cubic HfOSe [P2_13, cubic] by DFT-r2SCAN → average net Bader charge per Hf atom 2.45 e, average net Bader charge per O atom -1.34 e, average net Bader charge per Se atom -1.10 e